DFT results

As3 Sc4 Te1 in Cmmm / DFT-LDA / formation energy from the elements -1.47 eV atom⁻¹
Br3 Cd1 Cl2 I1 Ir1 Rb1 in P1 / PET-MAD-S 1.6 (machine-learned potential) / formation energy from the elements -1.12 eV atom⁻¹
SrCo2Sn2 in I4/mmm / r2SCAN-L (remark: doubtful: it includes the strain energy of another functional's geometry) / formation energy from the elements -0.16 eV atom⁻¹
RbMg4P2Bi in P4/mmm / PET-OMat-S (machine-learned potential) / formation energy from the elements -0.48 eV atom⁻¹
Hf2InN in R3m / PET-OMat-S (machine-learned potential) / formation energy from the elements -1.04 eV atom⁻¹
Bi3 In4 Sb1 in P4̄3m / DFT-LDA / formation energy from the elements 0.00 eV atom⁻¹
Ag5Sn in C2 / vdW-DF3-opt2 (remark: doubtful: it includes the strain energy of another functional's geometry) / formation energy from the elements -0.01 eV atom⁻¹
Au2 Sr1 Zn2 Zr1 in P3̄m1 / r2SCAN meta-GGA / formation energy from the elements -0.57 eV atom⁻¹
Al4 C2 Fe1 Mn3 Y2 in Fmmm / PET-OMat-S (machine-learned potential) / formation energy from the elements -0.37 eV atom⁻¹
As1 Au1 N2 Ti4 in P6̄m2 / DFT (PBEsol) / formation energy from the elements -1.33 eV atom⁻¹
Co3 Ru3 Ta1 W1 in P4mm / rSCAN / formation energy from the elements -0.02 eV atom⁻¹
Ga1 Na1 Se2 in P3̄m1 / BEEF-vdW / formation energy from the elements -0.73 eV atom⁻¹